DFT results

amorphous Al2O3 with 7.2 F per nm², surface Al atom (bonded to F and 4 O, and to Cl of the adsorbate; 1.8 Å below the adsorbate-free surface's top heavy atom) beside intact adsorbed SiMe3Cl, coverage 0.90 per nm² by r²SCAN+rVV10 (remark: one small patch, and a learned potential made the glass; the surface is metastable, as it has a lower form) → bond length d(Al-F) 1.81 Å, min. Al-O bond distance 1.82 Å, distance from Al to its farthest bonded O neighbor 2.05 Å, substrate–adsorbate bond distance d(Al–Cl) 2.46 Å